DFT results

| formula | symmetry | case | theory | remark | result |
|---|---|---|---|---|---|
| Fe3Pt | I4/mmm | (100) surface, 9.1 Å film | HISS | doubtful: the run may have ended in a false, metastable or unconverged electronic or spin state | density of states N(E) averaged over approximately E_F ± 0.2 eV 0.216 states/eV per atom; spin polarisation near the Fermi level -19.35 %; maximum local spin moment 3.466 μB |
| CaMgCu | Pbcm | - | vdW-DF2 | doubtful: it includes the strain energy of another functional's geometry | formation enthalpy -0.24 eV/atom |
| MnFeGe | Pnma | - | MACE-MPA-0 (machine-learned potential) | - | Voigt–Reuss–Hill shear modulus 49.74 GPa; modulus of elasticity (Hill average) 132.8 GPa; Hill-averaged Poisson ratio 0.335 |
| MgZr3N4 | I4/mmm | - | DFT-r2SCAN | - | cell parameter a 4.528 Å; unit-cell edge length c 9.107 Å; density ρ 6.295 g cm⁻³; ⟨d_NN⟩ 2.257 Å; minimum nearest-neighbour distance 2.245 Å |